Computed values

Formula  System  Method  Remark  Result
initially clean Cu(100) after adsorption of 3.9 O atoms per nm²  periodic surface cell, 1.01 nm² in area  RPBE//r²SCAN+rVV10  r2SCAN+rVV10 missed its lab check on level shifts  E_vac − EF 4.80 eV; ΔΦ relative to the unmodified surface 0.46 eV
CN/Mo(110)  slab area 1.12 × 10⁻¹⁴ cm² per cell  rev-vdW-DF2  -  WF at 6.2 per nm² 5.29 eV; layer-averaged Bader charge of the adsorbates at a surface density of 6.2 nm⁻² -1.19 e; WF at 7.1 per nm² 5.31 eV; layer-averaged Bader charge of the adsorbates at a surface density of 7.1 nm⁻² -1.16 e
initially clean Ru(0001) after adsorption of 15.9 Br atoms per nm²  periodic surface cell, 0.76 nm² in area  r²SCAN+rVV10  a rebuilt layer, which a real surface needn't reach; this method missed its lab check on level shifts  E_vac − EF 6.29 eV; ΔΦ relative to the unmodified surface 1.21 eV
CH3/Rh(211)  slab area 1.07 × 10⁻¹⁴ cm² per cell  rev-vdW-DF2  at best metastable in rev-vdW-DF2  WF at 11.2 per nm² 4.51 eV; layer-averaged Bader charge of the adsorbates at a surface density of 11.2 nm⁻² -0.17 e
an adlayer of CHC on Ir(211)  1.09 nm² cell  rev-vdW-DF2  -  WF at 5.5 per nm² 4.24 eV; layer-averaged Bader charge of the adsorbates at a surface density of 5.5 nm⁻² -0.49 e; WF at 6.4 per nm² 4.08 eV; layer-averaged Bader charge of the adsorbates at a surface density of 6.4 nm⁻² -0.48 e; WF at 7.3 per nm² 3.80 eV; layer-averaged Bader charge of the adsorbates at a surface density of 7.3 nm⁻² -0.48 e